Calculated properties

Q: What does r²SCAN give for Sr3Ni2Si3 [Cmcm]?
A: The Bader partial charge averaged over Sr sites is 1.29 e, the Bader partial charge averaged over Ni sites is -0.84 e and the Bader partial charge averaged over Si sites is -0.73 e.

Q: What does r2SCAN+U+rVV10 give for TbMnInBr6 [P-31c]?
A: The Bader partial charge averaged over Tb sites is 2.03 e, the Bader partial charge averaged over Mn sites is 1.36 e, the Bader partial charge averaged over In sites is 0.78 e and the Bader partial charge averaged over Br sites is -0.70 e.

Task: estimate the r²SCAN result for Ca3IrZn [P2_1/c].
Answer: Bader partial charge averaged over Ca sites 1.24 e, Bader partial charge averaged over Ir sites -2.59 e and Bader partial charge averaged over Zn sites -1.13 e

Q: What does r²SCAN give for Na2LaReN4 [Pmn2_1]?
A: The Bader partial charge averaged over Na sites is 0.85 e, the Bader partial charge averaged over La sites is 1.96 e, the Bader partial charge averaged over Re sites is 2.24 e and the Bader partial charge averaged over N sites is -1.48 e.

Task: estimate the r²SCAN result for Sr2NbWN5 [Cmc21].
Answer: Bader partial charge averaged over Sr sites 1.54 e, Bader partial charge averaged over Nb sites 2.27 e, Bader partial charge averaged over W sites 2.38 e and Bader partial charge averaged over N sites -1.54 e

Q: What does r²SCAN give for BaMg6Si2 [P4/mmm]?
A: The Bader partial charge averaged over Ba sites is 1.17 e, the Bader partial charge averaged over Mg sites is 0.56 e and the Bader partial charge averaged over Si sites is -2.27 e.

Q: What does r2SCAN+U+rVV10 give for Mn(NH3)2I2 [C2/m]?
A: The Bader partial charge averaged over Mn sites is 1.34 e, the Bader partial charge averaged over N sites is -1.22 e, the Bader partial charge averaged over H sites is 0.41 e and the Bader partial charge averaged over I sites is -0.69 e.

Task: estimate the r²SCAN result for NaSb(PO4)2 [C2/m].
Answer: Bader partial charge averaged over Na sites 0.92 e, Bader partial charge averaged over Sb sites 3.24 e, Bader partial charge averaged over P sites 3.87 e and Bader partial charge averaged over O sites -1.49 e

Task: estimate the r2SCAN+U result for NaAg2NiCl6 [P1].
Answer: Bader partial charge averaged over Na sites 0.89 e, Bader partial charge averaged over Ag sites 0.75 e, Bader partial charge averaged over Ni sites 1.20 e and Bader partial charge averaged over Cl sites -0.60 e

Q: What does r²SCAN give for Li4Ba3As4 [Immm]?
A: The Bader partial charge averaged over Li sites is 0.86 e, the Bader partial charge averaged over Ba sites is 1.25 e and the Bader partial charge averaged over As sites is -1.81 e.

Q: What does r2SCAN+rVV10 give for CsTlAs [C2/m]?
A: The Bader partial charge averaged over Cs sites is 0.71 e, the Bader partial charge averaged over Tl sites is 0.07 e and the Bader partial charge averaged over As sites is -0.78 e.

Q: What does r²SCAN give for AgCm3SnS7 [P6_3]?
A: The Bader partial charge averaged over Ag sites is 0.27 e, the mean net Bader charge per curium atom is 1.90 e, the Bader partial charge averaged over Sn sites is 1.61 e and the Bader partial charge averaged over S sites is -1.08 e.

Q: What does r2SCAN+U+rVV10 give for KTlMoCl6 [P-31c]?
A: The Bader partial charge averaged over K sites is 0.87 e, the Bader partial charge averaged over Tl sites is 0.79 e, the Bader partial charge averaged over Mo sites is 2.02 e and the Bader partial charge averaged over Cl sites is -0.61 e.

Q: What does r²SCAN give for Ni3InGe2 [P6/mmm]?
A: The Bader partial charge averaged over Ni sites is -0.24 e, the Bader partial charge averaged over In sites is 0.56 e and the Bader partial charge averaged over Ge sites is 0.08 e.

Task: estimate the r²SCAN result for rock-salt ZnSe.
Answer: Bader partial charge averaged over Zn sites 0.91 e and Bader partial charge averaged over Se sites -0.91 e

Q: What does r²SCAN give for Tb3Co2Ge4 [C2/m]?
A: The Bader partial charge averaged over Tb sites is 1.50 e, the Bader partial charge averaged over Co sites is -0.35 e and the Bader partial charge averaged over Ge sites is -0.95 e.

Q: What does r²SCAN give for Zr3Pt [Pm-3n]?
A: The Bader partial charge averaged over Zr sites is 0.87 e and the Bader partial charge averaged over Pt sites is -2.61 e.

Task: estimate the r2SCAN+U result for Mo9O26 [P2/c].
Answer: Bader partial charge averaged over Mo sites 2.86 e and Bader partial charge averaged over O sites -0.99 e

Q: What does r2SCAN+rVV10 give for RbTlWS4 [P21/m]?
A: The Bader partial charge averaged over Rb sites is 0.82 e, the Bader partial charge averaged over Tl sites is 0.70 e, the Bader partial charge averaged over W sites is 1.80 e and the Bader partial charge averaged over S sites is -0.83 e.

Q: What does r²SCAN give for Li2TlAgCl6 [R3]?
A: The Bader partial charge averaged over Li sites is 0.92 e, the Bader partial charge averaged over Tl sites is 1.38 e, the Bader partial charge averaged over Ag sites is 0.66 e and the Bader partial charge averaged over Cl sites is -0.65 e.

Q: What does r2SCAN+rVV10 give for Te2O3F3 [R-3]?
A: The Bader partial charge averaged over Te sites is 2.84 e, the Bader partial charge averaged over O sites is -1.18 e and the Bader partial charge averaged over F sites is -0.71 e.

Q: What does r²SCAN give for LaC6N9 [Cmcm]?
A: The Bader partial charge averaged over La sites is 2.32 e, the Bader partial charge averaged over C sites is 1.79 e and the Bader partial charge averaged over N sites is -1.45 e.

Task: estimate the r²SCAN result for NiPtAu2 [R3m].
Answer: Bader partial charge averaged over Ni sites 0.45 e, Bader partial charge averaged over Pt sites -0.25 e and Bader partial charge averaged over Au sites -0.10 e

Q: What does r²SCAN give for Pd4PtSn10 [R-3m]?
A: The Bader partial charge averaged over Pd sites is -0.81 e, the Bader partial charge averaged over Pt sites is -1.27 e and the Bader partial charge averaged over Sn sites is 0.45 e.

Task: estimate the r2SCAN+U+rVV10 result for V3OF11 [P2_1].
Answer: Bader partial charge averaged over V sites 2.46 e, Bader partial charge averaged over O sites -0.78 e and Bader partial charge averaged over F sites -0.60 e

Q: What does r²SCAN give for TaVRhIr [I-4m2]?
A: The Bader partial charge averaged over Ta sites is 1.36 e, the Bader partial charge averaged over V sites is 1.09 e, the Bader partial charge averaged over Rh sites is -0.93 e and the Bader partial charge averaged over Ir sites is -1.52 e.

Q: What does r²SCAN give for Be2TeSe [P-4m2]?
A: The Bader partial charge averaged over Be sites is 1.60 e, the Bader partial charge averaged over Te sites is -1.55 e and the Bader partial charge averaged over Se sites is -1.64 e.

Q: What does r²SCAN give for Hf4Ru3Rh [Pmmm]?
A: The Bader partial charge averaged over Hf sites is 1.58 e, the Bader partial charge averaged over Ru sites is -1.58 e and the Bader partial charge averaged over Rh sites is -1.59 e.

Q: What does r²SCAN give for Zr3Pt12Al [P4/mmm]?
A: The Bader partial charge averaged over Zr sites is 1.96 e, the Bader partial charge averaged over Pt sites is -0.66 e and the Bader partial charge averaged over Al sites is 2.08 e.

Task: estimate the r²SCAN result for MgZn4Ga4 [I4/mmm].
Answer: Bader partial charge averaged over Mg sites 1.56 e, Bader partial charge averaged over Zn sites -0.06 e and Bader partial charge averaged over Ga sites -0.33 e

Q: What does r2SCAN+U give for KMn(CO3)F [P-6c2]?
A: The Bader partial charge averaged over K sites is 0.89 e, the Bader partial charge averaged over Mn sites is 1.59 e, the Bader partial charge averaged over C sites is 2.36 e, the Bader partial charge averaged over O sites is -1.33 e and the Bader partial charge averaged over F sites is -0.85 e.

Task: estimate the r²SCAN result for SrAgAu2Zn [I-4m2].
Answer: Bader partial charge averaged over Sr sites 1.46 e, Bader partial charge averaged over Ag sites -0.07 e, Bader partial charge averaged over Au sites -0.87 e and Bader partial charge averaged over Zn sites 0.35 e